First-principles data

DFT (PBEsol) gives a (001)-oriented CoAs2 surface (P2_1/c, #14) (5.3 Å film) an average nearest-neighbor distance ⟨dNN⟩ of 2.245 angstrom, an extent of the slab's atomic coordinates along the surface normal of 3.123 angstrom and a closest atom–atom distance of 2.220 angstrom.

DFT (LDA) predicts that a sheet of BiSbSeTe2 (Pm) (1 layer) has a me* of 0.10 m_e.

r2SCAN+D3(BJ) predicts that the (100) surface of Zr2SiGe (Pmn21) (5.7 Å film) has an E_vac − EF of 3.72 eV.

MACE-MPA-0 (machine-learned potential) predicts that a (100)-oriented orthorhombic ZnGeN2 surface (Pna2_1, #33) (8.2 Å film) has a surface energy of 1.50 J/m².

DFT (PBE) gives P substituting for Te (site 1 of 3) in Cd4SeTe3 (P3m1) (1 in 12) a substitution energy E_sub of 1.49 eV.

DFT (LDA) gives a (111) film of Ta (about 10 Å thick) a density of states within about 0.2 eV of the Fermi energy of 1.152 states/eV per atom.

DFT (PBEsol) gives SnSiO4 (P-42_1m, #113) an E_form of -2.15 eV/atom.

GFN1-xTB (tight binding) predicts that AlIn3Ga2N6 (P1, #1) has a bulk modulus of 87 GPa.

DFT (PBEsol) gives FeNi2 (Pmmm, #47) a lowest zone-center optical phonon frequency (negative if imaginary) of 108.2 cm-1.

DFT (PBEsol) predicts that the (110) facet of cassiterite (SnO2) (16.8 Å film) has a calculated band gap of 0.71 eV. Measurements on bulk SnO2 (tetragonal, P42/mnm) find a band gap of 3.6 eV.

PET-OMAD-S (machine-learned potential) gives a substitutional Cl impurity at the Se site in Pt2S2SeTe (P3m1, #156) (1 in 4) (remark: doubtful: it includes the strain energy of another functional's geometry) a substitution energy E_sub of 0.60 eV.

DFT (LDA) predicts that zinc-blende SiC has a bulk modulus of 231 GPa. As measured, it has a bulk modulus of 227 GPa (3C, Raman).